Simulation summary

compound	symmetry	theory	remark	net magnetic moment μ [μ_B/atom]	measured
monoclinic Ce3EuErN5	#11	r2SCAN meta-GGA	4f moments left out; the magnetic order is undecided	0.84	-
CuVF4	Cmmm	r2SCAN+U	the magnetic order is undecided	0.33	-
tetragonal Ti5Fe3C	#123	DFT (PBEsol)	-	0.00	-
tetragonal NiCuAu2	#123	r2SCAN meta-GGA	-	0.00	-
FeAl2Rh3O9	P63/mmc	r2SCAN+U	the magnetic order is undecided	0.00	-
orthorhombic YMgPTe	#62	r2SCAN+rVV10	-	0.00	-
orthorhombic Y2NiBi4	#49	r2SCAN+rVV10	-	0.00	-
C15 YFe2	-	r2SCAN meta-GGA	-	1.23	saturation moment per atom = 0.967 μB (cubic, magnetization)
LaZr3N5	Pnma	r2SCAN meta-GGA	-	0.00	-
orthorhombic dinickel silicide	#62	r2SCAN meta-GGA	-	0.00	-
tetragonal LiFeSe2	#122	r2SCAN+rVV10	-	0.00	-
orthorhombic NbCuSiSb	#59	r2SCAN+rVV10	-	0.00	-
monoclinic ScCr2Zn	#5	r2SCAN meta-GGA	-	0.00	-
rhombohedral CsTiTe2	#166	r2SCAN meta-GGA	-	0.00	-
monoclinic Bi3NbO5	#14	r2SCAN+rVV10	-	0.00	-
orthorhombic VCu3P2	#26	r2SCAN+rVV10	-	0.00	-
tetragonal Ag4WO5	#90	HSE06 hybrid DFT	-	0.00	-
orthorhombic Cs3TmSb2	#72	r2SCAN meta-GGA	4f moments left out	0.00	-
K8Sr2Re3O12(AsO4)3	P3	HSE06 hybrid DFT	-	0.00	-
RhAs4	C2/m	r2SCAN+rVV10	-	0.00	-
cubic Y3Ni6N	#221	r2SCAN meta-GGA	-	0.17	-
monoclinic Cu5Al3F24	#10	r2SCAN+U	the magnetic order is undecided	0.06	-
orthorhombic Mn2CrSbS6	#24	r2SCAN+rVV10	-	1.10	-
monoclinic OsSe6	#14	r2SCAN+rVV10	-	0.00	-
tetragonal TiNb3Fe4Al16	#123	DFT (PBEsol)	the magnetic order is undecided	0.16	-
LiErO2	I41/amd	HSE06 hybrid DFT	4f moments left out	0.00	-
cubic Li3In3Sn5	#215	r2SCAN+rVV10	-	0.00	-
monoclinic In2AlTe3	#12	r2SCAN+rVV10	-	0.00	-
marcasite iron ditelluride	#58	r2SCAN+rVV10	-	0.00	-
cubic V7Mn8Si	#221	r2SCAN meta-GGA	-	0.33	-
monoclinic TiP3N6	#4	r2SCAN+rVV10	-	0.00	-
Ti3Te7	P-3	r2SCAN+rVV10	-	0.00	-